Simulation summary

Q: What does HISS + one-dimensional multiphonon theory with HSE06 coupling give for interstitial H in 2H-WS2 (P63/mmc) (net spin 0 μB at charge +1 and 1 μB at charge 0, in a metastable form at charge +1) (remark: one vibration describes it poorly; such values missed their lab check badly, and real capture can be far faster)?
A: The direct multiphonon capture cross-section at 300 K (hole capture at charge 0) is 1.6e-15 cm².

Task: estimate the r2SCAN on HSE06 geometries result for Zr-site Y neighboring Zr-site Al in monoclinic ZrO$_{2}$ (charge -1, spin 1/2, about C1 symmetry, nucleus: Zr with 7 O at 2.08 to 2.22 Å, 3.2 Å from the atom with the most spin) (remark: this charge is never the stable one; the isotropic part lacks core polarization; in a test radical the isotropic part was over 25% off the all-electron value).
Answer: axial ⁹¹Zr hyperfine coupling b (A∥ = a + 2b) 0.25 MHz

Task: estimate the DFT (r2SCAN) result for Ag substituting for Ir at the Σ5 (310)[001] symmetric tilt grain boundary in IrAl with the CsCl structure (site of lowest segregation energy, one solute atom per 0.85 nm²).
Answer: shortest Ag-Al distance from the solute 2.58 Å, shortest Ag-Ir distance from the solute 2.62 Å, Bader charge of the Ag solute -0.64 e and Voronoi volume of the Ag solute 15.6 Å³

Task: estimate the DFT (PBEsol) result for a single adatom of Co at a step of type A (square microfacet) on Pd(111) (remark: the adatom is metastable, as it's lower once it enters or rearranges the surface).
Answer: energy at the step's foot relative to the terrace -1.013 eV

Task: estimate the TASK on r2SCAN geometries result for heavily germanium-doped BAs (F-43m, 2.3×10²¹ dopant atoms/cm³ on 6.25% of the arsenic sites) (neutral dopants in a periodic supercell, undoped r2SCAN lattice parameters, without SOC) (remark: the same calculation in HSE06 missed its lab check).
Answer: optical effective mass of the holes 0.346 m_e and unscreened plasma energy 3.02 eV

Task: estimate the r2SCAN ΔSCF result for Ca on Al's site next to Hf on Al's site in alpha-Al2O3 (R-3c) (charge 0, atom: Hf with 6 O at 2.01 to 2.06 Å, part of the defect) (remark: such values missed their lab check, which had only other elements; the frozen core may make Hf's shifts 10 to 20% too large).
Answer: core-level Hf 4f binding-energy shift (relative to Hf on Al's site at charge +1) -0.69 eV, initial-state part of the Hf 4f shift (relative to Hf on Al's site at charge +1) -0.68 eV and final-state (screening) part of the Hf 4f shift (relative to Hf on Al's site at charge +1) -0.01 eV

Q: What does r2SCAN+rVV10 give for the band of the in-plane vibration of H bonded to three Mo (the lower in wavenumber of 2 such; one mode per cell) at the reacting site after the step H2O → OH* + H* (H2O dissociates at a bond to H) on pristine Mo(110) (A$_{cell}$ = 1.1 nm²) (remark: such values missed their lab check in r2SCAN+rVV10; the product may have lower forms)?
A: The harmonic wavenumber is 735 cm-1 and the harmonic wavenumber with D in place of H is 522 cm-1.

Task: estimate the hybrid DFT (HSE06) result for a Si vacancy decorated with 4 H atoms near the interface of Si$_{4}$O$_{5}$N$_{2}$ on Si(001) (1.0 angstroms inside the silicon from interface 1) (remark: one site in one model; the defect moves or rebonds away from this site; not checked against measurements).
Answer: binding energy (positive if bound) relative to 4 free H atoms (charge +1 before and after) 10.47 eV

Task: estimate the DFT (PBEsol) result for niobium cluster (n = 6) on a bare TiC(100) substrate (no reaction with the surface) (remark: the same calculation in r2SCAN+rVV10 missed its lab check).
Answer: energy of the heaped or upright form less the flat-lying form 1.06 eV

Task: estimate the HSE06 on r2SCAN geometries result for a Ga atom (bonded to 5 O; 3.84 Å from the defect) at an O vacancy (charge +2; the missing O was bonded to 2 In and 2 Ga; nearest metals In at 1.8 Å, Ga at 2.1 Å, In at 2.2 Å, Ga at 2.6 Å and Ga at 3.4 Å) in amorphous In-Ga oxide (In:Ga = 2:1) (remark: such values missed their lab check; a learned potential made the glass; includes a lasting rearrangement of the glass).
Answer: quadrupole coupling C_Q of ⁷¹Ga -16.9 MHz

Task: estimate the RPBE//r2SCAN+rVV10 result for the etch step *Mg + *OH + HI(g) → *Mg-I + H2O(g) (HI turning OH into H2O) on hydroxylated MgO(111), with 13.1 bridging OH per nm² (0.91 nm² cell) (remark: not checked against measurements).
Answer: reaction energy (from the separated reactants to the separated products) -0.32 eV

Q: What does PBEsol on HSE06 geometries give for Al-site Y neighboring Al-site Sc in wurtzite AlN (charge -1, spin 1/2, about C1 symmetry, nucleus: Y with 5 N at 2.15 to 3.00 Å, part of the defect, 3.05 Å from the atom with the most spin)?
A: The net spin on the atom (in its Voronoi cell) is 0.184 electrons.

Q: What does DFT (PBEsol) give for polar orthorhombic (Pca21) ZrO2 with Zn on 6.25% of the cation sites and Mo on 6.25% of the cation sites (stress-free, one quasi-random Zr28Zn2Mo2O64 cell, lowest unconstrained path found for polarization reversal in 32 formula units) (remark: not checked against measurements; the saddle is unconfirmed; its saddle is one of uniform reversal)?
A: The switching barrier is 11.8 meV per formula unit.

Task: estimate the LAK with a full core hole on r2SCAN geometries result for an O atom (neighbours Ga at 1.86 Å (which has 4 O), Zn at 1.91 Å (4 O), In at 2.10 Å (5 O)) in reduced-density amorphous InGaZnO$_{4}$ (ρ = 5.53 g cm⁻³) (defect-free, melt-quenched sample 8, broadened by 1 eV, energy scale aligned to the experimental peak of ZnO) (remark: not checked against measurements; a learned potential made the glass).
Answer: peak cross-section of the O K-edge absorption (1st of 2 peaks) 1.08 Mb and peak cross-section of the O K-edge absorption (2nd of 2 peaks) 0.89 Mb

Task: estimate the optB86b-vdW on r2SCAN geometries result for migration of the Re interstitial in orthorhombic TiSi$_{2}$ (No. 70) (c > b > a) (remark: not checked against measurements).
Answer: migration barrier (along [1-10]) 0.90 eV, migration barrier (in all three dimensions) 0.96 eV, solution energy at the highest saddle (against bulk Re) 3.80 eV, energy of the true interstitial above the lowest form, where it takes a host atom's site 0.21 eV and migration barrier as a true interstitial, never resting on a host atom's site 0.69 eV

Q: What does DFT (PBEsol) give for the band of the Si-C stretch of CH3 bonded to Si (mixed with the wag of SiH2 bonded to C and Si; one mode per cell) at the reacting site after the step SiH3CH3(g) → SiH2CH3* + H* (at the two atoms of one dimer (bare Si and bare Si)) on clean Si$_{0.25}$Ge$_{0.75}$(001) (2 × 1) (A$_{cell}$ = 2.5 nm²) (remark: not checked against measurements; the product may have lower forms)?
A: The infrared intensity (per cell, field normal to the surface) is 9.0 km/mol.

Q: What does HSE06 on r2SCAN geometries give for an O atom (bonded to 2 Ga and 1 Zn; 3.28 Å from the defect) at interstitial H (charge -1; as H on metal; nearest metals In at 1.9 Å, In at 2.1 Å, Zn at 2.7 Å, Zn at 2.9 Å and In at 3.1 Å) in amorphous In-Ga-Zn oxide (In:Ga:Zn = 5:1:6) (remark: such values missed their lab check; a learned potential made the glass; usually not the lowest form at this charge)?
A: The quadrupole coupling C_Q of ¹⁷O is 5.63 MHz.

Q: What does DFT (r2SCAN) give for interstitial Ta in wurtzite GaN (P63mc) (net spin 1 μB at charge +2 and 0 μB at charge +1, in a metastable form at charge +1) (remark: the same atoms are lower as another defect; one charge would lose its carrier to a band; one vibration describes it poorly; from an extrapolated curve; such barriers missed their lab check, and real ones can be far lower)?
A: The Marcus capture barrier (electron capture at charge +2) is 0.27 eV and the Marcus capture barrier (hole capture at charge +1) is 1.56 eV.

Q: What does rev-vdW-DF2//r2SCAN+rVV10 give for a neutral C atom on As's site in bare AlAs(001)-c(4×4) (β structure) (lateral cell area of 1.28 nm²) (remark: r2SCAN+rVV10 missed its lab check; a carrier lies partly on the slab's underside; may include the trapping of the dopant's carrier)?
A: The segregation energy from the eighth atomic layer to the top atomic layer (negative if favourable) is 0.91 eV, the segregation energy from the eighth atomic layer to the second atomic layer (a fourfold site next to two anions) (negative if favourable) is 0.17 eV, the segregation energy from the eighth atomic layer to the second atomic layer (a threefold site next to one anion) (negative if favourable) is 0.34 eV, the segregation energy from the eighth atomic layer to the fourth atomic layer (negative if favourable) is -0.50 eV and the segregation energy from the eighth atomic layer to the sixth atomic layer (negative if favourable) is 0.00 eV.

Task: estimate the HSE06 at r2SCAN's lattice result for Y-site Ge neighboring Y-site Al in cubic Y$_{2}$O$_{3}$ (q = -1, point group C1).
Answer: mean distance from Al to 3 O neighbours (for the defect's Al) 1.827 Å

Task: estimate the DD-RSH-CAM result for B-site W in monoclinic Al$_{7}$BN$_{8}$ (No. 8) (atomically ordered alloy) (remark: spin-orbit coupling matters here, and is left out; less sure for a partly filled d or f shell).
Answer: transition level above valence band (+3/+2) 1.87 eV, transition level below conduction band (+3/+2) 4.03 eV, transition level above valence band (+2/+1) 2.36 eV, transition level below conduction band (+2/+1) 3.53 eV, transition level above valence band (+1/0) 4.17 eV and transition level below conduction band (+1/0) 1.73 eV

Q: What does DFT (r2SCAN) give for interstitially incorporated In in amorphous HfO$_{2}$ (total charge +3, sample mean over the set of cells) (remark: a learned potential made the glass)?
A: The Bader charge of In (at the transition state of migration) is 1.88 e, the net spin moment (at the transition state of migration) is 0.0 μB, the distance from In to its nearest atom (at the transition state of migration) is 2.01 Å and the strain energy of the glass (at the transition state of migration) is 5.91 eV.

Q: What does LAK on r2SCAN geometries give for an O atom (bonded to 1 In and 3 Ga; 2.39 Å from the defect) at an O vacancy with one H 3.0 Å away (charge +1; as H on metal; the missing O was bonded to 2 In and 2 Ga; the metals nearest to the vacant site are In at 2.2 Å, Ga at 2.4 Å, Ga at 2.4 Å, In at 2.8 Å and Ga at 3.4 Å) in amorphous indium gallium oxide with an atomic In:Ga ratio of 1:1 (remark: such values missed their lab check; a learned potential made the glass; the sign means little, as η is near 1)?
A: The quadrupole coupling C_Q of ¹⁷O is 4.40 MHz.

Task: estimate the harmonic transition-state theory on RPBE//rev-vdW-DF2 result for the reaction HfCp2Cl2* + H* → HfCpCl2* + CpH* on Hf/N-terminated HfN(100) (remark: only an estimate, as no saddle converged).
Answer: log10 of the backward rate constant in s⁻¹ (300 °C, per site at unit coverages) -2.2

Q: What does harmonic transition-state theory on r2SCAN+rVV10//rev-vdW-DF2 give for the reaction Ir(EtCp)(chd)* → Ir(cyclo[CH2CHCHCHCHCH])(EtCp)* + H* on Ir(111) precovered with 5.0 O per nm² (1.61 nm² cell, chd: 1,3-cyclohexadiene) (remark: the same calculation in rev-vdW-DF2 missed its lab check on clean surfaces' barriers; any barrier to entering the layer is left out; may be too fast, as any rise to the separated fragments isn't counted)?
A: The log10 of the reaction probability per collision from the gas (300 °C, if the layer doesn't block it) is 0.0.

Q: What does transition-state theory with Eckart tunneling on r2SCAN-D4//ωB97X-D3(BJ) give for the gas-phase protolysis Ir(CH2CHCHCH2)Cp + CH3OH → Ir(CH2CHCHCH2)(CH3O) + CpH (remark: the same calculation in ωB97M-V missed its lab check on rates)?
A: The log10 of the rate constant in cm³ molecule⁻¹ s⁻¹ (100 °C, high-pressure limit) is -29.8, the log10 of the rate constant in cm³ molecule⁻¹ s⁻¹ (200 °C, high-pressure limit) is -26.3, the log10 of the rate constant in cm³ molecule⁻¹ s⁻¹ (300 °C, high-pressure limit) is -24.1 and the log10 of the rate constant in cm³ molecule⁻¹ s⁻¹ (400 °C, high-pressure limit) is -22.6.

Task: estimate the r2SCAN molecular dynamics result for the recoil ejection of O from the surface of fluorinated ($\bar{1}$11)-oriented surface of monoclinic-phase HfO$_{2}$ with fluorine at 18.3 atoms per square nanometre (O bonded to 3 Hf atoms of the slab and 1.84 Å lower than the highest atom, initial velocity along the outward normal, 1.31 nm² supercell, T = 0 K) (remark: not checked against measurements; from the kinematics of one elastic head-on hit from behind, so not a sputtering threshold).
Answer: minimum He ion energy to give the threshold recoil 17.3 eV, minimum Ne ion energy to give the threshold recoil 11.2 eV, minimum Ar ion energy to give the threshold recoil 13.6 eV, minimum Kr ion energy to give the threshold recoil 20.6 eV, minimum Xe ion energy to give the threshold recoil 28.6 eV and minimum electron energy to give the threshold recoil 75.3 keV

Q: What does LAK with a full core hole on r2SCAN geometries give for an O atom (of a hydroxyl; neighbours Ga at 1.89 Å (which has 5 O), Ga at 1.90 Å (5 O); H at 1.004 Å; 1.0 Å from the defect) at interstitial H (charge +1; as a hydroxyl; nearest metals Zn at 2.4 Å, Ga at 2.6 Å, Ga at 2.6 Å, Zn at 2.8 Å and Zn at 2.8 Å) in amorphous gallium zinc oxide with an atomic Ga:Zn ratio of 5:1 (1 eV broadening applied, energy calibrant: measured ZnO peak) (remark: such values missed their lab check; a learned potential made the glass)?
A: The onset of the O K-edge absorption (where the cross-section reaches 0.25 Mb) is 534.29 eV, the centroid of the O K-edge absorption (over 528 to 548 eV) is 540.17 eV, the peak energy of the O K-edge absorption (1st of 3 peaks) is 536.2 eV, the peak energy of the O K-edge absorption (2nd of 3 peaks) is 539.5 eV and the peak energy of the O K-edge absorption (3rd of 3 peaks) is 542.5 eV.

Q: What does PBEsol on r2SCAN geometries give for interstitially incorporated Au in amorphous Cu$_{50}$Zr$_{50}$ (initial guess: largest voids, structure relaxed, mean across sites) (remark: the same calculation in r2SCAN missed its lab check; a learned potential made the glass; other atoms move most in some hops; single hops understate the barrier to diffusion)?
A: The barrier of the easiest single hop is 0.92 eV.

Q: What does r2SCAN+rVV10 give for rs-AlN with 37.5 cation% Mg and 12.5 cation% Mo (zero stress, one Al$_{24}$Mg$_{18}$Mo$_{6}$N$_{48}$ special quasirandom structure (SQS))?
A: The effective coordination number of N is 5.5 and the mean bond length of N is 2.068 Å.

Task: estimate the r2SCAN+rVV10 with HSE06 band edges result for Ge-site vanadium in triclinic Ge$_{4}$Se$_{3}$S (No. 2) (ordered alloy, 2i site with mixed 1 S / 2 Se coordination, mean neighbour distance 2.53 Å, growth regime giving the lowest formation energy, V and Ge chemical potentials of -2.26 and 0 eV referenced to the elemental phases) (remark: not checked against measurements).
Answer: formation energy with Fermi level at valence band top (charge 0) 1.41 eV and formation energy with Fermi level in mid gap 1.41 eV

Task: estimate the r2SCAN+rVV10//rev-vdW-DF2 result for solid Fe(C14H14O) (C14H14O has SMILES CC(CC([O-])=C1C=CC=C1)c1cc[cH-]c1) (molecular solid, space group P212121, 4 formula units in the primitive cell) (remark: the same calculation in rev-vdW-DF2 missed its lab check on differences between like compounds; melting and decomposition are ignored).
Answer: log10 of the vapor pressure in Pa (25 °C) -4.2, log10 of the vapor pressure in Pa (75 °C) -1.3, log10 of the vapor pressure in Pa (125 °C) 0.9, log10 of the vapor pressure in Pa (175 °C) 2.6 and sublimation temperature at a vapor pressure of 1 Torr 434 K